- reaction Ru(PhEt)* + O* → Ru(cyclo[C(CH2CH2)CHCHCHCHCH])* + OH* on Ru(10-15), PhEt: ethylbenzene: optB88-vdW//rev-vdW-DF2 (remark: this method puts whole depositions too far uphill) ΔE_r (each adsorbed species calculated separately) 0.02 eV
- Si(100)-(2×1), with one F on each dimer atom, etch step (*Ge)2SiF2 → the surface without it + SiF2(g) (SiF2 leaving; once the site has reacted with 1 F2; Ge in place of two of the site's Si neighbours), 1.18 nm² cell: HSE06-D3(BJ)//r2SCAN+rVV10 with a ωB97M-V cluster correction (remark: not checked against measurements) surface reaction energy before product desorption 2.28 eV
- clean (110) surface of tungsten, reaction [C5H13O2Si]* + Ru(tmm)(CO)3 → [C5H13O2Si]Ru(tmm)(CO)2* + CO (Ru(tmm)(CO)3 = tricarbonyl(trimethylenemethane)ruthenium) at a full inhibitor layer of trimethoxy(propyl)silane (bound by Si(nPr)(OMe)3 → SiC5H13O2* + CH2O* + ½ H2; 2.0 per nm²), slab cell with a surface area of 1.48 nm²: optB88-vdW//r2SCAN+rVV10 (remark: not checked against measurements; the separated products may be too high) reaction energy from the separated reactants to the separated products 1.34 eV
- CH2CCH2* → CH2CCH* + H* on the Mo/N-terminated β-Mo2N(001) surface: r2SCAN+rVV10//rev-vdW-DF2 (remark: not checked against measurements) ΔE_r (each adsorbed species calculated separately) 0.04 eV
- reaction Al(EtCp)Cl* → Al(EtCp)* + Cl* on Al-terminated RuAl(100): optB88-vdW//rev-vdW-DF2 (remark: this method puts whole depositions too far uphill) ΔE_r (each adsorbed species calculated separately) 0.38 eV
- amorphous InGaZnO4 with 6.9 OH per nm², reaction Mo(CO)6 → Mo(CO)5* + CO, 1.16 nm² cell: optB88-vdW//r2SCAN+rVV10 (remark: not checked against measurements; one patch of a glass that a learned potential made; the slab has a lower form) reaction energy to the adsorbed products, relative to the separated reactants -0.22 eV, reaction energy from the separated reactants to the separated products -0.01 eV, energy required to desorb the gaseous product 0.22 eV
- bare Mo(110), reaction MoCl5 → MoCl4* + Cl* at a full inhibitor layer of tris(dimethylamino)(methyl)silane (bound by SiMe(NMe2)3 → SiC5H15N2* + C2H6N*; 1.3 per nm²), 1.54 nm² cell: rev-vdW-DF2//r2SCAN+rVV10 (remark: not checked against measurements; the inhibitors move aside, over an unknown barrier) reaction energy to the adsorbed products, relative to the separated reactants -2.38 eV
- the reaction SiF3CH3* → SiF2CH3* + F* on Ru/Si-terminated CsCl-type RuSi(110): rev-vdW-DF2 (remark: not checked against measurements) ΔE_r (each adsorbed species calculated separately) -0.01 eV
- a-SiO2 with a surface OH coverage of 4.1 per nm², reaction [C4H10O3P]* + Mo(CO)6 → [C4H10O3P]Mo(CO)5* + CO at a full inhibitor layer of butylphosphonic acid (bound by BuPO3H2 + OH* → PC4H10O3* + H2O; 3.4 per nm²), less one molecule per cell,, slab cell with a surface area of 1.45 nm²: HSE06-D3(BJ)//r2SCAN+rVV10 (remark: not checked against measurements; one patch of a glass that a learned potential made; the separated products may be too high; the slab has a lower form) reaction energy from the separated reactants to the separated products 0.04 eV
- the reaction Al(CH3CH(CH2)CH3)3* + Ta(CH3)3Cl2* → Al(CH3CH(CH2)CH3)3Cl* + Ta(CH3)3Cl* on Al-terminated Al3Ta(110): RPBE//rev-vdW-DF2 (remark: this method puts whole depositions too far uphill; an adsorbed state has a lower form, perhaps behind a barrier) ΔE_r (each adsorbed species calculated separately) -1.37 eV
- elementary step Co(C2H5)Cl* + H* → CoCl* + C2H6* on Al/Co-terminated CoAl(110): RPBE//rev-vdW-DF2 (remark: this method puts whole depositions too far uphill; the program warned about an electronic state) ΔE_r (each adsorbed species calculated separately) -0.51 eV
- TiN (100), bare, reaction RuCp2 → C10H9Ru* + H* (by C-H scission, on the surface's metal atoms; RuCp2 = bis(cyclopentadienyl)ruthenium) at a full inhibitor layer of bis(dimethylamino)dimethylsilane (bound by SiMe2(NMe2)2 → SiC4H12N* + C2H6N*; 1.1 per nm²), less one molecule per cell,, slab cell with a surface area of 1.78 nm²: optB88-vdW//r2SCAN+rVV10 (remark: not checked against measurements; other bonds change too) reaction energy to the adsorbed products, relative to the separated reactants -0.13 eV
- Si0.75Ge0.25(001)-(2×1) with H background coverage around the reaction site, fully strained to Si (−1.0%), reaction Cl* + H* → HCl(g) (recombinative desorption) at neighbouring atoms of two dimers in one row (Si-Cl and Si-H), lateral cell area of 2.36 nm²: rev-vdW-DF2//r2SCAN+rVV10 (remark: not checked against measurements; one random arrangement of the alloy) E_rxn to fully separated products 3.13 eV
- the reaction SiCl3CH3* → CH3* + SiCl3* on Si-terminated CoSi2(111): optB88-vdW//rev-vdW-DF2 (remark: not checked against measurements) ΔE_r (each adsorbed species calculated separately) -0.47 eV
- Ta(CH3O)2(NH3)*-to-Ta(CH3OH)(CH3O)(NH2)* step on an ε-TaN(10-11) slab terminated by N atoms: RPBE//rev-vdW-DF2 (remark: this method puts whole depositions too far uphill) ΔE_r (each adsorbed species calculated separately) 0.40 eV
- amorphous MoO3 with 4.1 OH per nm² (a model of molybdenum's native oxide), reaction O-H* + MoOF4 → O-MoF4(OH)*, 1.46 nm² cell: rev-vdW-DF2//r2SCAN+rVV10 (remark: not checked against measurements; one patch of a glass that a learned potential made) reaction energy to the adsorbed products, relative to the separated reactants -0.10 eV
- MoCl* + H* → Mo* + HCl* step on the Si-terminated (110) facet of Mo5Si3: r2SCAN+rVV10//rev-vdW-DF2 (remark: this method puts whole depositions too far uphill) ΔE_r (each adsorbed species calculated separately) 2.68 eV
- CH2(ads) → CH(ads) + H(ads) on HfN(100) with mixed Hf/N termination: rev-vdW-DF2 (remark: not checked against measurements; the program warned about an electronic state) ΔE_r (each adsorbed species calculated separately) 0.66 eV
- H/Ge(100)-(2×1) at one H per dimer atom, reaction GeCl4 → GeCl3* + Cl*, slab cell with a surface area of 1.28 nm²: r2SCAN+rVV10 (remark: not checked against measurements) reaction energy to the adsorbed products, relative to the separated reactants -0.71 eV
- a-Ta2O5 with a surface OH coverage of 4.7 per nm², reaction O-H* + MoCl5 → O-MoCl4* + HCl at a full inhibitor layer of ethanol (bound by EtOH + OH* → C2H5O* + H2O; 4.7 per nm²), less one molecule per cell,, slab cell with a surface area of 1.27 nm²: r2SCAN+rVV10 (remark: not checked against measurements; a surface atom is drawn up, over an unknown barrier; one patch of a glass that a learned potential made; the slab has a lower form) reaction energy to the adsorbed products, relative to the separated reactants -1.35 eV, reaction energy from the separated reactants to the separated products -1.09 eV
- bond scission of adsorbed CH2CHCH2O that gives CH2CHCH2* and O* on cobalt (0001): RPBE//rev-vdW-DF2 (remark: not checked against measurements) ΔE_r (each adsorbed species calculated separately) -0.70 eV
- reaction Ta(Cp)* → Ta* + (Cp)* on Si-terminated TaSi2(10-12): optB88-vdW//rev-vdW-DF2 (remark: this method puts whole depositions too far uphill) ΔE_r (each adsorbed species calculated separately) 2.50 eV
- reaction Al(EtCp)I* → AlI* + (EtCp)* on Al/Ni-terminated NiAl(110): optB88-vdW//rev-vdW-DF2 (remark: this method puts whole depositions too far uphill) ΔE_r (each adsorbed species calculated separately) 0.46 eV
- a-Al2O3 with a surface OH coverage of 7.2 per nm², reaction O-H* + IiPr → O* and (IiPr·H)* (IiPr = 1,3-diisopropylimidazol-2-ylidene), slab cell with a surface area of 2.22 nm²: HSE06-D3(BJ)//r2SCAN+rVV10 (remark: not checked against measurements; one patch of a glass that a learned potential made; the path is probably at a poor site; the slab has a lower form) reaction energy to the adsorbed products, relative to the separated reactants -1.92 eV
- Al(CH3)BrCl* → AlBrCl* + CH3* on Al/Sc-terminated Al3Sc(111): rev-vdW-DF2 (remark: this method puts whole depositions too far uphill) ΔE_r (each adsorbed species calculated separately) 0.34 eV
- a-Si3N4 slab terminated by NH2 (4.3 nm⁻²) and NH (4.3 nm⁻²), reaction [CHO2]* + Ru(EtCp)2 → EtCp* + [CHO2]Ru(EtCp) (Ru(EtCp)2 = bis(ethylcyclopentadienyl)ruthenium) at a full inhibitor layer of HCOOH (bound by HCOOH + NH2* → CHO2* + NH3; 4.3 per nm²), slab cell with a surface area of 1.16 nm²: ωB97M-V//r2SCAN+rVV10 (remark: not checked against measurements; its edge-sharing tetrahedra may be unusually reactive; one patch of a glass that a learned potential made; the slab has a lower form) reaction energy to the adsorbed products, relative to the separated reactants 2.41 eV, reaction energy from the separated reactants to the separated products 3.28 eV
- the reaction CH2N* → HCN* + H* on Si-terminated tetragonal MoSi2(112): r2SCAN+rVV10//rev-vdW-DF2 (remark: not checked against measurements; the surface itself rearranges) ΔE_r (each adsorbed species calculated separately) -0.01 eV
- a-HfO2 with a surface OH coverage of 6.7 per nm², reaction SiMe(NMe2)3 → SiMe(NMe2)2* + NMe2* (SiMe(NMe2)3 = tris(dimethylamino)(methyl)silane), slab cell with a surface area of 1.19 nm²: rev-vdW-DF2//r2SCAN+rVV10 (remark: not checked against measurements; one patch of a glass that a learned potential made; other bonds change too) reaction energy to the adsorbed products, relative to the separated reactants -0.65 eV
- elementary step cyclo[CH(O)CH2CHCHCHCH2CH2CH]* → cyclo[CH(O)CH2CHCHCHCHCH2CH]* + H* on the Cu(111) surface: RPBE//rev-vdW-DF2 (remark: not checked against measurements) ΔE_r (each adsorbed species calculated separately) 0.20 eV
- SiF2(ads) → SiF(ads) + F(ads) on Si-terminated PtSi(011) (axes b < a < c): r2SCAN+rVV10//rev-vdW-DF2 (remark: not checked against measurements) ΔE_r (each adsorbed species calculated separately) -0.37 eV
- CH3Cl* → CH3* + Cl* on the Si-terminated NiSi2(111) surface: r2SCAN+rVV10//rev-vdW-DF2 (remark: not checked against measurements) ΔE_r (each adsorbed species calculated separately) -2.44 eV
- amorphous SiCN:H dielectric whose H atomic fraction is 21% (represented by Si46N32C26H28), reaction Si-H + NH3 → Si-NH2 + H2 of one molecule with one Si-H bond, one typical bond, r(Si–H) = 1.48 Å, CN(attacked Si) = 1 H + 1 N + 2 C, CN(leaving H) = 1 Si: r2SCAN+rVV10 (remark: this method missed its lab check on reaction energies; the glass is a bond-switching model; this glass's gap and easiest reactions may be those of defects) energy of reaction (referenced to the free gas and pristine glass, with the byproduct desorbed to the gas phase, negative when favorable) 0.01 eV